Simulation summary

DFT-r2SCAN predicts that orthorhombic CaGdNi2Zn (Imm2, #44) has a magnetization M of 0.00 Bohr magnetons per atom.
DFT-r2SCAN gives orthorhombic CaHfF6 (Cmme, #67) an electric field gradient (EFG) Vzz at calcium nuclei of 2.19 ×10²¹ V/m², a calcium electric field gradient (EFG) asymmetry parameter of 0.31, a Ca quadrupolar coupling magnitude of 2.16 MHz, a highest NQR transition frequency for Ca of 0.458 MHz, an electric field gradient (EFG) Vzz at hafnium nuclei of 23.8 ×10²¹ V/m² and a hafnium electric field gradient (EFG) asymmetry parameter of 0.19.